Computed values

* AgCuSiTe<sub>4</sub>Zn (space group I-4, No. 82): HSE06 hybrid DFT computed energy band gap 0.95 eV
* Cu2MoO4 (space group Fddd): HSE06 hybrid DFT computed energy band gap 2.29 eV